With r2SCAN, we obtain for H on C's site in C (space group Fd-3m) (charge -1, 2 unpaired electrons, H relaxed off the site) a H off-site displacement Δr of 0.60 Å.
With r2SCAN, we obtain for substitutional H on the P site in cubic aluminum monophosphide (charge q = 0, off-site relaxation of H, quasi-interstitial beside the vacant site) a H off-site displacement Δr of 1.34 Å.